Computed values

Q: What does HSE06-D3(BJ)//r2SCAN+rVV10 give for the reaction La(dmae)3* → La vacancy + La(dmae)3(g) (dmae = 2-dimethylaminoethoxide) at a top La atom (originally bonded to 8 Cl) on LaCl3(10-10) facet (1.96 nm^2 surface supercell) (remark: not checked against measurements)?
A: The etch product desorption energy is 5.27 eV.

Task: estimate the r2SCAN+rVV10 result for the reaction Ti* + 4 F* + 2 Ga(NMe2)3(g) → Ti vacancy + TiF2(NMe2)2(g) + 2 GaF(NMe2)2(g) at a top Ti atom (originally bonded to 4 O and 2 F) on fluorinated anatase TiO2(101), with 10.3 F per nm² (1.16 nm^2 surface supercell) (remark: this method missed its lab check on which materials etch).
Answer: ΔE_rxn per atom removed (overall reaction) 3.91 eV

Q: What does G0W0@ωB97X-D3(BJ)//ωB97X-D3(BJ) give for gaseous W(CO)5(PMe3) (name: pentacarbonyl(trimethylphosphine)tungsten) (remark: not checked against measurements)?
A: The negative of the energy of occupied level 1 relative to vacuum, counted from the highest, degenerate levels grouped is 7.4 eV, the negative of the energy of occupied level 2 relative to vacuum, counted from the highest, degenerate levels grouped is 7.7 eV, the negative of the energy of occupied level 3 relative to vacuum, counted from the highest, degenerate levels grouped is 10.3 eV, the negative of the energy of occupied level 4 relative to vacuum, counted from the highest, degenerate levels grouped is 12.5 eV, the negative of the energy of occupied level 5 relative to vacuum, counted from the highest, degenerate levels grouped is 13.4 eV and the negative of the energy of occupied level 6 relative to vacuum, counted from the highest, degenerate levels grouped is 14.2 eV.

Task: estimate the PBEsol with a finer k-mesh on r2SCAN+rVV10 geometries result for a shorted parallel-plate capacitor made of (0001)-oriented WZ Al0.67Sc0.33N and (111)-oriented, titanium-terminated TiN electrodes (8 cation planes thick, ordered alloy with zigzag chains of the rarer cation, rock-salt TiN strained to fit the film, abrupt single-domain model, polarized from bottom to top, with one added N atom in the layer of cation plane 7 from the bottom, one per 55 Å², neutral cell) (remark: not checked against measurements; the electrode is strained by up to 5.6%; the defect may be spread over several sites).
Answer: uncorrected E_form of the added N (reference N2, 0 K) 1.97 eV

Task: estimate the r2SCAN+rVV10 result for the etch step (*O)3SiF + H2O(g) → (*O)2SiF(OH) + *OH (H2O breaking the Si-O back bond) on α-cristobalite SiO2(101) with 4.9 NH2 per nm² (1.63 nm² cell) (remark: the surface is metastable, as it has a lower form).
Answer: Si-O distance at the transition state (a bond that the reaction forms) 1.77 Å, O-H distance at the transition state (a bond that the reaction forms) 1.28 Å, oxygen–hydrogen separation in the transition state for the bond that breaks 1.15 Å, silicon–oxygen separation in the transition state for the bond that breaks 2.02 Å and lower limit of the transition-state imaginary vibrational frequency 778 cm⁻¹

Q: What does LAK on r2SCAN geometries give for a Zn atom (bonded to 4 O; 2.99 Å from the defect) at interstitial H (charge -1; as H on metal; nearest metals Zn at 1.7 Å, Zn at 1.8 Å, Zn at 2.4 Å, Zn at 3.0 Å and Zn at 3.3 Å) in amorphous indium zinc oxide with an atomic In:Zn ratio of 1:3 (remark: such values missed their lab check; a learned potential made the glass; it may ionize in a larger cell; usually not the lowest form at this charge)?
A: The ⁶⁷Zn quadrupolar coupling constant C_Q is -23.3 MHz.

Task: estimate the ωB97M-V//ωB97X-D3(BJ) result for gaseous Sc(NEtMe)2(OH) (name: bis(ethylmethylamido)(hydroxo)scandium) (remark: not checked against measurements).
Answer: IE_v 7.60 eV, adiabatic ionization energy (rearranged cation) 6.82 eV, adiabatic electron affinity E_ea 0.16 eV and anion vertical electron detachment energy (VEDE) 0.49 eV

Q: What does r2SCAN + harmonic transition-state theory give for an O vacancy near the interface of monoclinic HfO2(001) on amorphous SiO2 (0.8 Å into the monoclinic HfO2 from interface 2, total charge +2, reaction: H in the O vacancy + H on a nearby anion → the vacancy + H2) (remark: one path at one site in one model; only H's modes are counted; no tunnelling; not checked against measurements)?
A: The deuterium kinetic isotope effect (k_H/k_D) on the forward rate constant at 125 °C is 2.6 and the deuterium kinetic isotope effect (k_H/k_D) on the forward rate constant at 400 °C is 2.0.